{"formula": "Pt2PdNi3", "sg": "C2", "case": "Ga atom occupying a Ni lattice site (site 3 of 3), 1/18 substitution", "xc": "vdW-DF-cx", "remark": "doubtful: it includes the strain energy of another functional's geometry", "ΔE_sub [eV]": -1.13}
{"formula": "davemaoite (calcium metasilicate)", "sg": "Pm-3m", "case": "Be atom occupying a Si lattice site, 1/7 substitution", "xc": "r2SCAN+rVV10", "ΔE_sub [eV]": 4.98}